{"formula": "YNi4Al intermetallic", "sg": "Cmmm, no. 65", "xc": "r²SCAN", "resistivity–mean free path product along the worst axis [×10⁻¹⁶ Ω m²]": 14.8}
{"formula": "sodium gold selenide NaAuSe2", "sg": "P21/c, no. 14", "xc": "r²SCAN", "bulk modulus [GPa]": 29}